According to DFT-PBE, PtAsCu6 (Fm-3m, No. 225) (on the lattice of PdPtCu6) has a total DOS at the Fermi energy of 0.378 states/eV per atom. At the DFT-r2SCAN level, wurtzite BeO (P63mc) (+2.4% biaxial strain in the (10-10) plane) shows a lowest zone-center optical phonon frequency (negative if imaginary) of 328.7 cm-1. At the DFT-PBE level, 15R-zinc(II) sulfide (-2% biaxial strain in the (0001) plane) shows a harmonic mean of the directional hole effective masses of 0.426 mₑ, an elastic strain energy of 8.030 meV/atom and a mean in-plane stress σ_∥ (positive = tensile) of -3.093 GPa. In experiments on unstrained ZnS (phase not stated), the hole mass is 0.57 m_e (average weighted mass). According to PBE+D3(BJ), NbW3S4Se4 (Pm, No. 6) (-1.5% uniaxial strain along [010]) has an electronic DOS in a window of about ±0.4 eV centered on the Fermi energy of 0.261 states/eV per atom, an elastic strain energy of 2.802 meV/atom and a uniaxial tensile stress (negative in compression) of -3.085 GPa. According to PBE0, TiO2 (P41212) (at 4.5 GPa) has a calculated energy band gap of 5.87 eV. Experiment gives TiO2 (anatase, I41/amd) at ambient pressure a band gap of 3.2 eV (bulk). At the DFT-PBEsol level, Ga3PAsSb (P3m1, No. 156) (remark: doubtful) shows an elastic constant C44 of 34.06 GPa, a ν_H of 0.262, a H_V (empirical estimate) of 5.559 GPa, an isotropic aggregate V_P of 4.733 km s⁻¹, a polycrystalline shear wave velocity of 2.687 km s⁻¹ and an elastic Debye temperature θ_D of 309.6 K. According to DFT-PBEsol, a sheet of AsSbSeTe2 has a calculated energy band gap of 0.69 eV. At the DFT-PBE level, Sr2ZrTiO6 (P4/mmm) shows a lowest zone-center optical phonon frequency (negative if imaginary) of -273.6 cm-1. According to GLLB-SC, CaCd2P2 (P-3m1, No. 164) (+1% biaxial strain in the (0001) plane) has a harmonic mean of the directional hole effective masses of 0.301 mₑ. At the SevenNet-0 (machine-learned potential) level, LiBPbO4 (I-4, No. 82) (remark: without LO-TO splitting) shows a highest-frequency Γ mode without LO–TO splitting of 758 cm-1. According to DFT-r2SCAN, CdHgTe2 (P3m1, No. 156) has a calculated energy band gap of 0.25 eV. At the revPBE level, cesium tetrachloroplatinate(II) (Cs2PtCl4) (P4/mmm, No. 123) shows a calculated E_g^dir of 2.004 eV. At the DFT-PBEsol level, Na2CoGaO4 (C2/m) (+2.4% uniaxial strain along [010], other dimensions held) shows an elastic strain energy of 5.349 meV/atom and a uniaxial tensile stress (negative in compression) of 7.158 GPa. According to DFT-r2SCAN, SrPbHfTiO6 (Pmm2, No. 25) (-3.6% uniaxial strain along [100], other dimensions held) has a calculated energy band gap of 2.75 eV. According to DFT-PBE, La3YO6 (Cm, No. 8) (remark: doubtful) has a harmonic mean of the directional hole effective masses of 2.117 mₑ. According to DFT-PBEsol, TaWC2 (Pmm2, No. 25) has an electronic DOS in a window of about ±0.2 eV centered on the Fermi energy of 0.617 states/eV per atom and a Fermi-surface average of v_F of 3.710 10⁵ m/s.